Task: estimate the DFT-PBEsol result for the band of the O-H stretch of OH bonded to Hf (one mode per cell) at the reacting site after the step (O)2HfCl2* + H2O → (O)2HfCl(OH)* + HCl (earlier: HfCl4 binds at O-H and loses Cl as HCl, then the grafted group loses Cl as HCl to another O-H) on amorphous SiO2 with 4.1 OH per nm² (1.5 nm² cell) (remark: one small patch, and a learned potential made the glass; the product may have lower forms).
Answer: mean length of the stretching bonds 0.967 Å

Q: What does r2SCAN molecular dynamics give for the recoil ejection of H from the surface of H-passivated Si(110) (initially one H per top-layer Si) with HF added at a coverage of 4.8 nm⁻² (H atom 0.05 Å below the topmost atom, with 1 H-Si bond to the surface, recoil along the outward surface normal, 1.25 nm² cell, 0 K) (remark: not checked against measurements)?
A: The outward kinetic energy left to the H once it has escaped (estimated after a recoil of 4.338 eV) is 0.15 eV and the outward kinetic energy left to the H once it has escaped (estimated after a recoil of 5.649 eV) is 1.58 eV.

Q: What does r2SCAN+rVV10 give for a bilayer of GaSe-type In2SSe (S-In-In-Se from the bottom) on GaSe-type In2SSe (Se-In-In-S from the bottom) with its upper layer shifted 7/12 of the cell's long diagonal from AbbA AccA stacking (sites lettered from the bottom, anions in capitals, AbbA BaaB is at 1/3) (remark: not checked against measurements)?
A: The energy relative to AbbA BaaB stacking is 17.77 meV per unit cell and the interlayer spacing between the facing atomic planes is 3.054 Å.

Task: estimate the DFT-PBEsol result for Nb-substituted Hf site in an a-HfO2 layer stack contacted by TiN(001) electrodes (distance to the outermost electrode plane 2.1 Å, interface 1, neighbours: 1 N, 5 O, sheet density 8.6×10¹³ cm⁻²) (remark: one site in one model; not checked against measurements).
Answer: formation energy at the electrode's Fermi level (against bcc Nb and hcp Hf) 2.45 eV

Task: estimate the r2SCAN on HSE06 geometries result for a B(Si)-F(i) pair in zincblende SiGe (an ordered alloy, charge -1, spin 1/2, about C3v symmetry, nucleus: Ge with 1 F at 2.20 Å and 3 Si at 2.36 Å, with the most spin) (remark: this charge is never the stable one; probably depends on the cell's size).
Answer: net spin on the atom (in its Voronoi cell) 0.278 electrons

Q: What does DFT-HSE06 give for a C(O)-Ti(Zr) pair in monoclinic ZrO2 (P21/c) (charge -1, spin 1/2, on the O site with 4 Zr at a mean 2.21 Å, about C1 symmetry, nucleus: Zr with 6 O at 2.04 to 2.32 Å and 1 C at 2.26 Å, 2.26 Å from the atom with the most spin) (remark: hardly checked against measurements for such a metal; this charge is never the stable one; the isotropic part is numerically unsure by about 3 MHz; the isotropic part lacks core polarization)?
A: The isotropic ⁹¹Zr hyperfine coupling a is -24.9 MHz.

Task: estimate the binary-encounter-Bethe (BEB) theory on G0W0 levels//ωB97X-D3(BJ) result for gaseous BMe2(NEt2) (name: (diethylamino)dimethylborane) (remark: not checked against measurements).
Answer: electron-impact ionization rate coefficient (Maxwellian electrons, kT = 2 eV) 4.4e-16 m³/s, electron-impact ionization rate coefficient (Maxwellian electrons, kT = 3 eV) 3.9e-15 m³/s, electron-impact ionization rate coefficient (Maxwellian electrons, kT = 5 eV) 2.8e-14 m³/s and electron-impact ionization rate coefficient (Maxwellian electrons, kT = 10 eV) 1.5e-13 m³/s

Q: What does PBEsol on r2SCAN geometries give for Sb dissolved in TaN (P-6m2) (Δμ_i ≤ 0 and vacancy E_f ≥ 0 as the only bounds on the rich limits, no limits from other compounds) (remark: the same calculation in r2SCAN missed its lab check)?
A: The equilibrium activation energy of diffusion by Ta vacancies, from its most stable site (Ta-rich) is 7.00 eV and the equilibrium activation energy of diffusion by Ta vacancies, from its most stable site (N-rich) is 4.33 eV.

Task: estimate the r2SCAN ΔSCF on r2SCAN+rVV10 geometries result for a C atom (bonded to H and 2 C, and to Ru of the surface; one of 4 alike) of intact adsorbed aniline on bare (110) face of RuAl (surface coverage 1.00 nm⁻²) (remark: not checked against measurements).
Answer: core-level C 1s binding-energy shift (relative to C bonded to H and 2 C in gaseous aniline, a mean over 4 such atoms, after adding the adsorbate-free surface's work function) -0.94 eV, initial-state part of the C 1s shift (relative to C bonded to H and 2 C in gaseous aniline, a mean over 4 such atoms, after adding the adsorbate-free surface's work function) 1.79 eV and final-state (screening) part of the C 1s shift (relative to C bonded to H and 2 C in gaseous aniline, a mean over 4 such atoms, after adding the adsorbate-free surface's work function) -2.73 eV

Q: What does DD-PBE0 on HSE06 geometries give for an O(N)-S(N) pair in AlN (charge +1, spin 1/2, about C1 symmetry, nucleus: Al with 3 N at 1.88 to 1.91 Å and 1 O at 2.04 Å, 2.69 Å from the atom with the most spin) (remark: this charge is never the stable one; the isotropic part lacks core polarization)?
A: The isotropic ²⁷Al hyperfine coupling a is 116 MHz and the axial ²⁷Al hyperfine coupling b (A∥ = a + 2b) is 16.3 MHz.

Q: What does LAK ΔSCF on r2SCAN geometries give for an O atom (of a hydroxyl; neighbours Ga at 1.93 Å (which has 5 O), In at 2.23 Å (6 O); H at 0.987 Å; 0.99 Å from the defect) at interstitial H (charge +1; as a hydroxyl; nearest metals Ga at 2.4 Å, In at 2.6 Å, Ga at 2.7 Å, Ga at 3.1 Å and Ga at 3.2 Å) in non-crystalline In–Ga–Zn oxide with [In]:[Ga]:[Zn] = 3:2:1 (remark: a learned potential made the glass; includes a lasting rearrangement of the glass; without the cell's charged background, about 0.2 eV higher per unit of positive charge)?
A: The core-level O 1s binding-energy shift (relative to its element's mean in the defect-free film) is 1.47 eV.

Q: What does DFT-HSE06 give for the point defect Rh(Hf) in ZrHfO4 (Pc) (net spin moment: 1 μB for charge -4, 0 μB for charge -5, metastable defect configuration for charge -4) (remark: it has rearranged away from the named sites; one charge is never the lowest (negative U))?
A: The mass-weighted displacement ΔQ between the charge states (-4/-5) is 3.31 amu^½ Å and the largest displacement of an atom between the charge states (-4/-5) is 0.26 Å.

Task: estimate the harmonic transition-state theory on optB88-vdW//rev-vdW-DF2 result for the reaction Mo((CH3)3CN)2(N(CH3)2)2* → Mo((CH3)3CN)(N(CH3)2)2* + (CH3)3CN* on Mo(321) precovered with 3.0 N(CH3)2 per nm² (1.67 nm² cell) (remark: the same calculation in rev-vdW-DF2 missed its lab check on clean surfaces' barriers; the saddle has no imaginary mode on a rigid slab; any barrier to entering the layer is left out; may be too fast, as any rise to the separated fragments isn't counted).
Answer: log10 of the reaction probability per collision from the gas (300 °C, if the layer doesn't block it) -21.3

Q: What does rev-vdW-DF2 on r2SCAN+rVV10 geometries give for the reaction Zr-O + NH3 → Zr-NH2 + H-O of one molecule with one Zr-O bond in amorphous ZrSiO4 network (one representative bond of length 2.19 Å between the attacked Zr (bound to 7 O) and the departing O (bound to 1 Si and 2 Zr, at 102° and 105° to the bond)) (remark: barely checked against measurements; a learned potential made the glass; other bonds change too; probably about 0.2 eV too low, to judge by coupled cluster on molecules; the search is unsure in glasses with a metal; includes the molecule's move from another atom, where it may react more easily; leaves out any barrier to the bond's final parting)?
A: The activation barrier (from the molecule's lowest state beside the bond) is 1.58 eV.

Task: estimate the r2SCAN on HSE06 geometries result for an Y(Hf)-Zr(Hf) pair in polar orthorhombic HfO2 (Pca21) (charge +1, spin 1, about C1 symmetry, nucleus: Hf with 7 O at 2.02 to 2.18 Å, 2.18 Å from the atom with the most spin) (remark: the electron may be partly the host's own; the isotropic part lacks core polarization).
Answer: isotropic ¹⁷⁷Hf hyperfine coupling a -13.7 MHz and axial ¹⁷⁷Hf hyperfine coupling b (A∥ = a + 2b) -0.32 MHz

Task: estimate the G0W0@ωB97X-D3(BJ)//ωB97X-D3(BJ) result for gaseous Ni(MeCp)2 (name: bis(methylcyclopentadienyl)nickel) (remark: not checked against measurements).
Answer: binding energy of occupied level 25 (counted from the highest, with levels of like energy grouped) 17.5 eV, binding energy of occupied level 26 (counted from the highest, with levels of like energy grouped) 17.8 eV, binding energy of occupied level 27 (counted from the highest, with levels of like energy grouped) 21.2 eV, binding energy of occupied level 28 (counted from the highest, with levels of like energy grouped) 22.2 eV, binding energy of occupied level 29 (counted from the highest, with levels of like energy grouped) 23.7 eV and binding energy of occupied level 30 (counted from the highest, with levels of like energy grouped) 26.8 eV

Q: What does DFT-r2SCAN give for Ta substituting for Co at the coincidence interface of Si-terminated CoSi2(111) with Ta-terminated WC-type TaN(0001) (lowest-energy site, one solute atom per 0.86 nm², 7:12 surface unit cell match, twist angle 10.9°, TaN strain -2.2% and -2.2%) (remark: an idealized interface, with no sites tried inside the TaN)?
A: The shortest Ta-Si distance from the solute is 2.48 Å, the shortest Ta-Ta distance from the solute is 2.83 Å, the shortest Ta-Co distance from the solute is 3.20 Å, the Bader charge of the Ta solute is 0.87 e, the Hirshfeld magnetic moment of the Ta solute is 0.00 μB and the Voronoi volume of the Ta solute is 16.2 Å³.

Task: estimate the HISS result for As on Ga's site with added H near the interface of Al2O3 on cation-terminated In0.5Ga0.5As(001) (3.1 Å into the In0.5Ga0.5As from interface 1, its upper cation-terminated (001) face against Al2O3) (remark: one site in one model; the defect moves or rebonds away from this site; the passivant doesn't stay bonded at the defect; not checked against measurements).
Answer: binding energy (positive if bound) relative to a free H atom (Fermi level at the CBM of In0.5Ga0.5As) 1.84 eV

Q: What does DFT-HSE06 give for Pd on Sn's site in rutile SnO2 (P42/mnm) (charge -1, spin 1/2, about C2h symmetry)?
A: The net spin on all the O atoms is 0.33 electrons, the net spin on all the Pd atoms is 0.65 electrons and the net spin on all the Sn atoms is 0.01 electrons.

Task: estimate the DFT (LDA) result for the 8-formula-unit perovskite SrZrO3 cell containing 1 Mg and 2 Ta in place of Zr atoms (space group P-1, lowest-energy configuration sampled, fully relaxed at zero pressure) (remark: not checked against measurements).
Answer: computed band gap 3.28 eV

Q: What does PBEsol on HSE06 geometries give for an O vacancy (charge 0; 0.3 Å into the amorphous Hf0.5Zr0.5O2 from the interface; nearest its centre are Si at 1.4 Å, Zr at 2.0 Å and O at 2.5 Å) in a stack of amorphous SiO2 with an amorphous Hf0.5Zr0.5O2 overlayer (remark: atoms' shifts narrowly missed their lab check; one small model of the interface)?
A: The initial-state Si 2p binding-energy shift caused by the defect (one atom 1.4 Å from the defect's centre) is -0.76 eV, the initial-state Zr 3d binding-energy shift caused by the defect (one atom 2.0 Å from the defect's centre) is 0.01 eV, the initial-state O 1s binding-energy shift caused by the defect (one atom 2.5 Å from the defect's centre, the 3rd highest in value of 3 sorts there) is -0.43 eV, the initial-state O 1s binding-energy shift caused by the defect (one atom 2.5 Å from the defect's centre, the 2nd highest in value of 3 sorts there) is -0.29 eV, the initial-state O 1s binding-energy shift caused by the defect (one atom 2.5 Å from the defect's centre, the highest in value of 3 sorts there) is 0.10 eV and the initial-state O 1s binding-energy shift caused by the defect (one atom 2.7 Å from the defect's centre) is -0.47 eV.

Task: estimate the DD-RSH-CAM result for the point defect Pb(Bi) in rhombohedral Bi2Se3 (R-3m).
Answer: distance from the Pb atom to its nearest neighbour, Se (charge -1) 2.96 Å and displacement of the Pb atom from the lattice site (charge -1) 0.07 Å

Task: estimate the detailed balance with unit sticking on optB88-vdW//rev-vdW-DF2 result for CH3CH(CH3)NH2 adsorbed on Co/Si-terminated CoSi2(110) (remark: the same calculation in rev-vdW-DF2 missed its lab check on binding energies).
Answer: log10 of the desorption rate constant in s⁻¹ (200 °C) 3.7, log10 of the desorption rate constant in s⁻¹ (300 °C) 6.0 and log10 of the desorption rate constant in s⁻¹ (400 °C) 7.6

Q: What does rev-vdW-DF2 give for an ordered monolayer of the alcohol C10H5F17O (R-OH → RO* + ½ H2, R = 1H,1H,2H,2H-perfluorodecyl) on bare Pt(111) (3.75 molecules per nm², 1 per cell) (remark: this kind of calculation missed its lab check; such tilts were far too large)?
A: The tilt of the tails from the surface normal is 28 degrees.